When the gas-phase reaction BH2(NHtBu) → BH + tBuNH2 is calculated with ωB97M-V//PBE0-D3(BJ) (remark: not checked against measurements; the saddle lies below the separated products; the program warned about an electronic state), the activation enthalpy at 298 K (one step) is 433.3 kJ/mol, the Gibbs energy of activation at 298 K and 1 bar (one step) is 431 kJ/mol, the Gibbs energy of activation at 500 K and 1 bar (one step) is 429 kJ/mol and the Gibbs energy of activation at 700 K and 1 bar (one step) is 427 kJ/mol.
When the band of the torsion of NH2 bonded to Hf (mixed with the motion of the slab's own bonds; one mode per cell) at the reacting site after the step O-HfCl3* + NH3 → O-HfCl2(NH2)* + HCl (earlier: HfCl4 binds at O-H and loses Cl as HCl) on α-cristobalite SiO2(101) with 4.9 single silanols per nm² (1.6 nm² cell) is calculated with r²SCAN+rVV10 (remark: such values missed their lab check in r2SCAN+rVV10; the product may have lower forms; less sure, as it couples to atoms that were held), the harmonic wavenumber is 437 cm-1.
We ran scalar-relativistic PBE0 on the F–Ni pair (neutral atoms, isolated) (zero of energy at infinitely separated atoms, lowest electronic state obtained) (remark: not checked against measurements) and found that its interaction energy (1.5 Å apart) is -3.342 eV.
We ran r²SCAN-D4//ωB97X-D3(BJ) on the reaction BCl₃(PH₃)(g) + e⁻ → BCl₂(PH₃)⁻(g) + Cl(g) (remark: not checked against measurements) and found that its thermochemical threshold energy at 0 K is 3.35 eV.
We ran detailed balance with unit sticking on r²SCAN+rVV10//rev-vdW-DF2 on adsorbed CO₂ on the Al-terminated γ-TiAl(110) surface (remark: the same calculation in rev-vdW-DF2 missed its lab check on binding energies; the slab's lower magnetic state isn't used) and found that its log10 of the desorption rate constant in s⁻¹ (200 °C) is 3.2, its log10 of the desorption rate constant in s⁻¹ (300 °C) is 5.5 and its log10 of the desorption rate constant in s⁻¹ (400 °C) is 7.1.
We ran ωB97M-V//ωB97X-D3(BJ) on gaseous MoCl5(NMe3)⁺ (in loosely held pieces, cation of: pentachloro(trimethylamine)molybdenum) and found that its ground-state spin multiplicity is 3.
When the reaction Ru(PhEt)* + O* → Ru(cyclo[C(CHCH3)CHCHCHCHCH])* + OH* on Ru(10-11) (PhEt: ethylbenzene) is calculated with RPBE//rev-vdW-DF2 (remark: the barrier may be too low, as DFT didn't follow the whole path), the activation barrier from the separately adsorbed reactants is 1.24 eV.
We ran r2SCAN on an H atom (of a hydroxyl; nearest O at 0.984 and 1.88 Å; its O has In at 2.24 Å (which has 6 O), In at 2.32 Å (3 O), In at 2.38 Å (6 O)) at interstitial H (charge -1; as a hydroxyl; nearest metals In at 2.4 Å, In at 2.5 Å, In at 2.6 Å, In at 2.9 Å and In at 3.1 Å) in amorphous In-Ga-Zn-O (In:Ga:Zn = 10:1:1) (remark: such values missed their lab check, which had only other elements; a learned potential made the glass; it may ionize in a larger cell; metals trap two of the electrons, and in HSE06 such forms are almost never as stable as charge +1) and found that its quadrupole coupling C_Q of ²H is 0.244 MHz and its field-gradient asymmetry η is 0.04.
We ran r²SCAN+rVV10//rev-vdW-DF2 on the reaction Al(C2H5)2* + TiCpCl3* → Al(C2H5)2Cl* + TiCpCl2* on Al-terminated Al3Ti(110) (remark: this method puts whole depositions too far uphill; may include the slab's own magnetism) and found that its reaction energy (each species adsorbed separately) is -0.87 eV.
When vapor-phase CH₂CHO splitting into neutral HCO and CH₂ fragments (parent molecule: vinoxy radical) is calculated with r²SCAN-D4//ωB97X-D3(BJ) (remark: not checked against measurements), the bond dissociation energy at 0 K is 4.14 eV.
We ran HSE06 on r²SCAN geometries on an O atom (bonded to 3 In at 2.06 to 2.16 Å) in In₂O₃ in the amorphous state (defect-free, melt-quenched sample 3) (remark: such values missed their lab check; a learned potential made the glass) and found that its quadrupole coupling C_Q of ¹⁷O is -5.24 MHz.
When the gas-phase dissociation Ru(allyl)Cl(CO)3 → Ru(allyl)Cl(CO)2 + CO is calculated with PBE0-D3(BJ)//ωB97X-D3(BJ) (remark: not checked against measurements), the bond dissociation energy at 0 K is 1.62 eV.
When the jump of one host Al atom into a neighboring Al vacancy in Al5W (P6322) (2.75 Å jump with fractional vector 0.34, 0.34, 0.25, from the 2b Al site to the 6g Al site) is calculated with RPBE (remark: not checked against measurements), the energy barrier is 0.69 eV and the energy barrier of the reverse jump is 0.49 eV.
We ran PBEsol ΔSCF on HSE06 geometries on a Si atom (bonded to 4 O at 1.58 to 1.81 Å; 3.3 Å from the defect's centre; 1.3 Å into the amorphous SiO2 from the Si/SiO2 interface at the channel's upper face) at a Si dangling bond (backed by three Si, a centre of the Pb family) (charge +1; 0.5 Å into the Si from the Si/SiO2 interface at the channel's upper face) in a stack of HfO₂/SiO₂ bilayer on (110) silicon (remark: atoms' shifts narrowly missed their lab check; one small model of the interface; the frozen core made Si's shifts 12% too large in test molecules) and found that its core-level Si 2p binding-energy shift (relative to the same atom without the defect) is 0.70 eV, its initial-state part of the Si 2p shift (relative to the same atom without the defect) is 0.89 eV and its final-state (screening) part of the Si 2p shift (relative to the same atom without the defect) is -0.19 eV.
We ran HSE06 on r²SCAN+rVV10 geometries on a 5-layer stack of MoS2 in AbA CaC AcA BaB AbA stacking (sites lettered from the bottom, anions in capitals) (remark: not checked against measurements) and found that its valence band maximum relative to the vacuum above (at Γ) is -5.719 eV, its share of the valence band maximum on layer 1 from the bottom is 10 %, its share of the valence band maximum on layer 2 from the bottom is 34 %, its share of the valence band maximum on layer 3 from the bottom is 36 %, its share of the valence band maximum on layer 4 from the bottom is 17 % and its share of the valence band maximum on layer 5 from the bottom is 2 %.
We ran HSE06 on r²SCAN geometries on an O atom (bonded to 3 In and 1 Zn; 3.48 Å from the defect) at interstitial H (charge +1; as a hydroxyl; nearest metals Ga at 2.3 Å, Zn at 2.5 Å, Zn at 2.5 Å, In at 2.6 Å and Zn at 2.7 Å) in InGaZnO₄ in the amorphous state (remark: such values missed their lab check; a learned potential made the glass) and found that its quadrupole coupling C_Q of ¹⁷O is 1.30 MHz.
When the gas-phase reaction InMe3 + H2S → InMe2(SH) + CH4 is calculated with PBE0-D3(BJ) (remark: not checked against measurements; the barrier from the reactants' complex may be much higher), the activation enthalpy at 298 K (one step, from separated reactants) is 22.7 kJ/mol and the activation entropy at 298 K and 1 bar (one step, from separated reactants) is -148 J/(mol K).
We ran ωB97X-D3(BJ) on the product complex of the gas-phase reaction MoOCl4 + Si(OCH3)(OSiH3)3 → MoO(OSi(OSiH3)3)Cl3 + CH3Cl (singlet; second reactant: a molecular model of a methoxy group; surface modeled: silica) and found that its Mo-Cl distance (bond that the reaction breaks) is 2.98 Å, its Mo-Cl Mayer bond order (bond that the reaction breaks) is 0.29, its C-O distance (bond that the reaction breaks) is 3.26 Å, its C-O Mayer bond order (bond that the reaction breaks) is 0.00, its Mo-O distance (bond that the reaction forms) is 1.83 Å and its Mo-O Mayer bond order (bond that the reaction forms) is 0.97.
We ran ωB97M-V/SMD//B3LYP-D4 on the aqueous oxidation of the Si-Si bond of SiH2(OH)-SiH3 (a cluster model of silicon) by peracetic acid (3 further explicit waters, etchant at 1 mol/L, multistep oxidation) (remark: this method missed its lab check) and found that its gas-phase electronic part of the Gibbs energy barrier at 25 °C is 22.3 kJ/mol, its continuum solvation part of the Gibbs energy barrier at 25 °C is 0.0 kJ/mol, its zero-point part of the Gibbs energy barrier at 25 °C is 6.7 kJ/mol, its thermal enthalpy part of the Gibbs energy barrier at 25 °C is -3.6 kJ/mol and its entropic (-TΔS) part of the Gibbs energy barrier at 25 °C is 59.2 kJ/mol.
When interstitial N at the coincidence interface of tetragonal MoSi2(110) with bcc Ta(110) (1 solute per 1.06 nm², 3:7 surface unit cell match, twist angle 24.7°, Ta strain 1.4% and -3.1%) is calculated with PBEsol (remark: the same calculation in r2SCAN missed its lab check; an idealized interface, with no sites tried inside the Ta; the conductor would break within itself first), the Rice-Wang change in the work of separation per solute atom (negative if embrittling) (solute on the MoSi2 fracture surface) is 0.91 eV.
When the reaction H2(g) + Cl* → H* + HCl(g) (exchange with a surface group; the two bonds swap partners) at a surface Si atom on Cl/Si(001)-(2×1) with ε∥ = +1.5% (in-plane supercell area 2.44 nm²) is calculated with r²SCAN+rVV10, the H-Si distance at the transition state (a bond that the reaction forms) is 1.71 Å, the H-Cl distance at the transition state (a bond that the reaction forms) is 1.77 Å, the H-H distance at the transition state (a bond that the reaction breaks) is 0.89 Å, the Si-Cl distance at the transition state (a bond that the reaction breaks) is 2.64 Å and the lower bound on the transition state's imaginary frequency is 632 cm-1.
We ran ωB97M-V//ωB97X-D3(BJ) on the dissociation of Ir(NO)⁻ into Ir⁻ and NO in the gas phase (remark: not checked against measurements; unsure, as CCSD(T) disagrees; includes a large, rough spin-orbit shift) and found that its dissociation energy at 0 K is 2.16 eV.
When the gas-phase conversion of TaCl₅ to Ta(NH₂NH)Cl₄ via protonolysis by N₂H₄ with release of HCl is calculated with transition-state theory with Eckart tunneling on PBE0-D3(BJ)//ωB97X-D3(BJ) (remark: the same calculation in ωB97M-V missed its lab check on rates; overstated, as the saddle lies below the reactants), the log10 of the rate constant in cm³ molecule⁻¹ s⁻¹ (100 °C, high-pressure limit) is -14.0, the log10 of the rate constant in cm³ molecule⁻¹ s⁻¹ (200 °C, high-pressure limit) is -14.3, the log10 of the rate constant in cm³ molecule⁻¹ s⁻¹ (300 °C, high-pressure limit) is -14.4 and the log10 of the rate constant in cm³ molecule⁻¹ s⁻¹ (400 °C, high-pressure limit) is -14.5.
We ran r2SCAN on a Ga atom (bonded to 5 O; 3.87 Å from the defect) at an O vacancy (charge 0; the missing O was bonded to 2 In and 1 Ga; nearest metals Ga at 1.6 Å, In at 1.9 Å, In at 2.4 Å, Ga at 3.0 Å and Ga at 3.4 Å) in indium gallium oxide (amorphous, 1 In per 2 Ga) (remark: such values missed their lab check; a learned potential made the glass) and found that its quadrupole coupling C_Q of ⁷¹Ga is -15.6 MHz and its field-gradient asymmetry η is 0.89.